Computed values

Q: What does GGA-PBEsol give for Sn2BaTe3 [P-3m1, trigonal]?
A: The V/N is 35 A^3/atom.

Q: What does PET-OMAD-S (machine-learned potential) give for ordered GeS0.2Se0.4Te0.4 [R3m, rhombohedral]?
A: The lowest q = 0 optical phonon frequency ν_opt (minus sign if imaginary) is 41.99 cm-1.

Q: What does r²SCAN give for SnAu [Fddd, orthorhombic]?
A: The density of states N(E) averaged over approximately EF ± 0.2 eV is 0.470 states/eV per atom and the ΔE (vs. P63/mmc phase) is 36.87 meV per atom.

Q: What does r²SCAN give for MoSi2-type AlAu2 ((110) plane strained biaxially by +3%, remaining dimensions unchanged)?
A: The density of states N(E) averaged over approximately EF ± 0.2 eV is 0.226 states/eV per atom, the mean magnitude of the group velocity on the Fermi surface is 12.33 10⁵ m/s, the strain energy per atom is 27.30 meV per atom and the direction-averaged in-plane stress σip (positive for tension) is 7.983 GPa.

Task: estimate the GGA-PBEsol result for Ga5AlN2P4 [P3m1].
Answer: lowest q = 0 optical phonon frequency ν_opt (minus sign if imaginary) 49.32 cm-1

Task: estimate the r²SCAN result for AgSrBaGe [R3m, rhombohedral].
Answer: product of resistivity and electron mean free path in the ab plane 24.30 10⁻¹⁶ Ω m² and out-of-plane (c-axis) ρλ product 189.7 10⁻¹⁶ Ω m²

Q: What does GGA-PBEsol give for V2Zr2CN [P2/m, monoclinic]?
A: The average distance from the V site to its 3 nearest neighbors is 2.014 Å.

Task: estimate the GGA-PBEsol result for CdScRbF6 [P312, trigonal].
Answer: lowest q = 0 optical phonon frequency ν_opt (minus sign if imaginary) 68.60 cm-1, ε∞ (isotropic average) 2.114, mean long-wavelength refractive index 1.454 and ne − no -0.077

Task: estimate the HSE result for ordered Al1.5In0.5S2Se [Cm, monoclinic] (remark: doubtful: it includes the strain energy of another functional's geometry).
Answer: energy of mixing ΔE_mix (reference states: In2S2Se and Al2S2Se, both in space group I41md) -1.974 meV per atom

Task: estimate the WC result for ordered Ca0.5Sr0.5Se0.5Te0.5 [R3m, rhombohedral].
Answer: harmonic mean of the directional hole effective masses 0.356 m₀, G_VRH 27.63 GPa, E_Hill 68.72 GPa, elastic stiffness coefficient c11 78.29 GPa and elastic stiffness coefficient c12 23.70 GPa

Q: What does PET-OMAD-S (machine-learned potential) give for ZnPdLa2 [Amm2, orthorhombic] (remark: doubtful: it relaxed to a cell whose proportions differ from the given one's by over 8%)?
A: The V/N is 25 A^3/atom.

Q: What does HSE give for TaO [R-3m, rhombohedral]?
A: The theoretical band gap is 0.0 eV.

Task: estimate the GGA-PBEsol result for ordered Ge0.25Si0.75 [C2/m, monoclinic] (with the lattice vectors of SnSi3).
Answer: theoretical smallest valence-to-conduction band gap at the same k-point 0.629 eV

Q: What does r²SCAN give for Ni10PtFe [C2/m, monoclinic] (uniaxially strained by -1.6% along [010])?
A: The maximum first-shell Pt–neighbour separation r_max is 2.551 Å and the mean strain normal to the load axis is 0.621 %.

Task: estimate the LAK result for ZnBa2Si [Amm2, orthorhombic] (remark: doubtful: it includes the strain energy of another functional's geometry).
Answer: formation energy from the elements -0.3 eV per atom

Q: What does GGA-PBEsol give for ordered LiIn0.75Ga0.25 [P4/mmm, tetragonal]?
A: The V/N is 18 A^3/atom.